{"formula": "SrMgH₄", "sg": "Cmc2₁, orthorhombic", "xc": "r2SCAN+rVV10", "net magnetization [μB/atom]": 0.00}
{"formula": "CuScOS", "sg": "P4/nmm, tetragonal", "xc": "PBEsol", "net magnetization [μB/atom]": 0.00}
{"formula": "BiTe", "sg": "Fm-3m, cubic", "xc": "r2SCAN", "net magnetization [μB/atom]": 0.00}
{"formula": "Sr₃NiGe₅", "sg": "P-62m, hexagonal", "xc": "PBEsol", "net magnetization [μB/atom]": 0.00}
{"formula": "Na₂PbSe₂", "sg": "P-3m1, trigonal", "xc": "r2SCAN+rVV10", "net magnetization [μB/atom]": 0.00}
{"formula": "BiAuO₃", "sg": "Pnma, orthorhombic", "xc": "r2SCAN", "net magnetization [μB/atom]": 0.00}
{"formula": "AcPt2", "sg": "P6/mmm", "xc": "PBE", "net magnetization [μB/atom]": 0.00}
{"formula": "KCuThSe₃", "sg": "Cmcm, orthorhombic", "xc": "r2SCAN", "net magnetization [μB/atom]": 0.00}
{"formula": "BaPdSb", "sg": "P63/mmc", "xc": "r2SCAN", "net magnetization [μB/atom]": 0.00}
{"formula": "Ba₂CuRhN₂", "sg": "Pmmm, orthorhombic", "xc": "PBEsol", "net magnetization [μB/atom]": 0.00}
{"formula": "NiSiP", "sg": "P2₁/c, monoclinic", "xc": "r2SCAN", "net magnetization [μB/atom]": 0.00}
{"formula": "K₃Ba₃AsP₂", "sg": "Cmcm, orthorhombic", "xc": "r2SCAN+rVV10", "net magnetization [μB/atom]": 0.00}
{"formula": "BaMg₂Cd₄", "sg": "I4/mmm, tetragonal", "xc": "r2SCAN+rVV10", "net magnetization [μB/atom]": 0.00}
{"formula": "Th₂SbTe", "sg": "R-3m, rhombohedral", "xc": "PBEsol", "net magnetization [μB/atom]": 0.00}
{"formula": "GeAsSe", "sg": "Cmc21", "xc": "r2SCAN+D4", "net magnetization [μB/atom]": 0.00}
{"formula": "AuCrO₂", "sg": "P6₃/mmc, hexagonal", "xc": "r2SCAN+U+rVV10", "net magnetization [μB/atom]": 0.00}
{"formula": "NaCaLaH₆", "sg": "P-6, hexagonal", "xc": "r2SCAN+rVV10", "net magnetization [μB/atom]": 0.00}
{"formula": "Mg2PdB2", "sg": "P63/mmc", "xc": "r2SCAN", "net magnetization [μB/atom]": 0.00}
{"formula": "LiPdAlSi", "sg": "F-43m", "xc": "PBE", "net magnetization [μB/atom]": 0.00}
{"formula": "CaRh2Si2", "sg": "I4/mmm", "xc": "r2SCAN", "net magnetization [μB/atom]": 0.00}
{"formula": "PdCu₄Zn₂", "sg": "I4/mmm, tetragonal", "xc": "r2SCAN", "net magnetization [μB/atom]": 0.00}
{"formula": "ThSb", "sg": "Fm-3m", "xc": "r2SCAN+rVV10", "net magnetization [μB/atom]": 0.00}
{"formula": "NaBaIrH₆", "sg": "F-43m, cubic", "xc": "PBEsol", "net magnetization [μB/atom]": 0.00}
{"formula": "Li₃NbS₄", "sg": "I-42m, tetragonal", "xc": "r2SCAN", "net magnetization [μB/atom]": 0.00}